First-principles data

[DFT-r2SCAN] LaPd5Ag2 [I4/mmm]: La 5d partial density of states at the Fermi level per eV per La atom = 0.31, La 4f partial density of states at the Fermi level per eV per La atom = 0.025, Pd 4d partial density of states at the Fermi level per eV per Pd atom = 0.091, Ag 4d partial density of states at the Fermi level per eV per Ag atom = 0.048